First-principles data

Crystal, Case, Method, Remark, Result
an isolated pair of neutral Pt atoms, "lowest electronic state found, head-on collision, by centre-of-mass energy", scalar-relativistic PBE0, "not checked against measurements; lacks spin-orbit coupling, which matters here", distance of closest approach (at 1 eV) 1.888 Å; distance of closest approach (at 3 eV) 1.826 Å; distance of closest approach (at 10 eV) 1.685 Å; distance of closest approach (at 30 eV) 1.498 Å; distance of closest approach (at 100 eV) 1.252 Å
an isolated pair of neutral K and Hf atoms, "lowest electronic state found, head-on collision, by centre-of-mass energy", scalar-relativistic ωB97M-V, "not checked against measurements; lacks spin-orbit coupling, which matters here", distance of closest approach (at 1 eV) 2.442 Å; distance of closest approach (at 3 eV) 2.078 Å; distance of closest approach (at 10 eV) 1.716 Å; distance of closest approach (at 30 eV) 1.409 Å; distance of closest approach (at 100 eV) 1.090 Å
isolated neutral Ar–Tl atom pair, "b = 0 trajectory on the lowest electronic state found, as a function of relative translational energy", scalar-relativistic LDA, "not checked against measurements; lacks spin-orbit coupling, which matters here", distance of closest approach (at 1 eV) 2.332 Å; distance of closest approach (at 3 eV) 2.069 Å; distance of closest approach (at 10 eV) 1.748 Å; distance of closest approach (at 30 eV) 1.449 Å; distance of closest approach (at 100 eV) 1.131 Å
isolated neutral Ca–Pd atom pair, "b = 0 trajectory on the lowest electronic state found, as a function of relative translational energy", scalar-relativistic ωB97M-V, not checked against measurements, distance of closest approach (at 1000 eV) 0.587 Å; distance of closest approach (at 3000 eV) 0.4005 Å
isolated neutral Rh–Rh atom pair, "b = 0 trajectory on the lowest electronic state found, as a function of relative translational energy", scalar-relativistic MP2, not checked against measurements, distance of closest approach (at 30 eV) 1.354 Å; distance of closest approach (at 100 eV) 1.127 Å; distance of closest approach (at 300 eV) 0.913 Å; distance of closest approach (at 3000 eV) 0.4945 Å
isolated neutral Rh–Ag atom pair, "b = 0 trajectory on the lowest electronic state found, as a function of relative translational energy", scalar-relativistic PBE0, not checked against measurements, distance of closest approach (at 1 eV) 2.008 Å; distance of closest approach (at 3 eV) 1.894 Å; distance of closest approach (at 10 eV) 1.685 Å; distance of closest approach (at 30 eV) 1.448 Å; distance of closest approach (at 100 eV) 1.175 Å; distance of closest approach (at 300 eV) 0.928 Å
isolated neutral Si–La atom pair, "b = 0 trajectory on the lowest electronic state found, as a function of relative translational energy", scalar-relativistic CCSD(T), not checked against measurements, distance of closest approach (at 100 eV) 1.114 Å; distance of closest approach (at 300 eV) 0.814 Å
an isolated pair of neutral Cd and In atoms, "lowest electronic state found, head-on collision, by centre-of-mass energy", scalar-relativistic Hartree-Fock, not checked against measurements, distance of closest approach (at 1000 eV) 0.719 Å; distance of closest approach (at 3000 eV) 0.520 Å